Computed values

cadmium indium sulfide (CdIn₂S₄) (P4̄2m, #111) | GGA-PBEsol (remark: without LO-TO splitting) | highest-frequency Γ mode without LO–TO splitting: 314 cm-1 [expt.: CdIn2S4 (spinel, Fd-3m): highest zone-centre phonon = 366 cm⁻¹ (single crystal, Raman, A1g mode)]
BaP₄ (P2₁/c, #14) | HSE06 | mean distance between the barium site and the 6 closest atoms: 3.309 Å
TaNb₂Se₆H₃ (Cm, #8) | rVV10 | formation enthalpy: -0.70 eV atom⁻¹
Mg3Se2Te (Imm2) | SevenNet-0 (machine-learned potential) | formation enthalpy: -1.12 eV atom⁻¹
CdZn₆S₇ (R3m, #160) | r²SCAN | formation enthalpy: -0.96 eV atom⁻¹
TiSi₄C₅ (I4̄, #82), (001) in-plane biaxial strain of +3.6% | BLYP | calculated energy gap: 2.04 eV
SnSi₅C₆ (P3m1, #156) | r²SCAN | electron band mass: 0.46 m₀
MgHgI2 (P63/mmc) | LDA | calculated minimum direct band gap: 3.009 eV